With DFT (r2SCAN), we obtain for tetragonal Ca5MgIn4 (space group P4/mmm) a bulk modulus B of 35 GPa.
Calculations on YWN3 (space group P21/m) with r²SCAN shifted to the HSE06 gap yield a refractive index in the long-wavelength limit of 2.55, a high-frequency dielectric constant ε∞ of 6.53, an index of refraction at 589 nm of 2.74, a birefringence in the long-wavelength limit of 0.110, a birefringence Δn at 589 nm of 0.190 and a direct absorption edge (α = 1 μm⁻¹) of 2.64 eV.